Computed values

1. Sr5MgO6 (space group C2/m, monoclinic): PET-MAD-S 1.6 (machine-learned potential) min. optical phonon freq. at Γ (imag. as negative) -88.88 cm^-1
2. β-Li3Sb: HSE06 min. optical phonon freq. at Γ (imag. as negative) 169.8 cm^-1
3. Co6ZnGaSn4 (space group P6/mmm, hexagonal): MACE-MPA-0 (machine-learned potential) min. optical phonon freq. at Γ (imag. as negative) 37.86 cm^-1
4. YPb2 (space group Cmcm, orthorhombic), (100) in-plane biaxial strain of -0.75%: PBEsol min. optical phonon freq. at Γ (imag. as negative) 38.14 cm^-1
5. Co4Ni (space group Immm, orthorhombic), (100) in-plane biaxial strain of +2.4%: MEAM (force field) min. optical phonon freq. at Γ (imag. as negative) 121.8 cm^-1
6. WCl6 (space group R-3, rhombohedral), under 4 GPa: rev-vdW-DF2 min. optical phonon freq. at Γ (imag. as negative) 107.3 cm^-1
7. SrIn5 (space group P6/mmm, hexagonal): PET-MAD-S 1.6 (machine-learned potential) min. optical phonon freq. at Γ (imag. as negative) 45.55 cm^-1
8. Ta2CrFe (space group Fm-3m, cubic), (001)-plane biaxial strain: +3%, cell clamped out of plane: PBEsol min. optical phonon freq. at Γ (imag. as negative) 147.4 cm^-1